DFT results

At the DFT-r2SCAN level, In2ScZn (Cmcm, No. 63) shows a unit cell dimension a of 6.220 angstrom, a unit-cell edge length b of 10.49 angstrom and a c of 5.011 angstrom.